First-principles data

LuMo6S8 (R-3) / linear response in PBEsol / electron-phonon coupling constant: 0.90